formula, space group, method, remark, largest atomic magnetic moment [Bohr magnetons], magnetisation μ0M [T], modulus of the electron spin polarization P(EF) [%], energy gain of the FM state over the most stable alternative spin configuration [meV per magnetic atom]
CoPt2, C2/m, r2SCAN, the magnetic order is undecided, 2.21, 0.74, 46, 0.0
FeNi₁₁Al₄, #139, r2SCAN, -, 2.96, 0.38, 58, 142